[r2SCAN ΔSCF on r2SCAN+rVV10 geometries] low-cristobalite SiO2 (101) facet terminated by single silanols at 4.9/nm², C atom (in C8H23N4Ta; bonded to 2 H and N) of the adsorbed product of the step O-Ta(NMe2)4* + H → O-Ta(NMe2)3(NMeCH2)* + H2 (earlier: Ta(NMe2)5 binds at O-H and loses NMe2 as HNMe2), adsorbed at an areal density of 0.61/nm² (remark: not checked against measurements; the product may have lower forms): C 1s binding energy shift with respect to C bonded to 3 H and N in gaseous pentakis(dimethylamido)tantalum = -0.81 eV, initial-state part of the C 1s shift (relative to C bonded to 3 H and N in gaseous Ta(NMe2)5) = 0.87 eV, final-state (screening) part of the C 1s shift (relative to C bonded to 3 H and N in gaseous Ta(NMe2)5) = -1.68 eV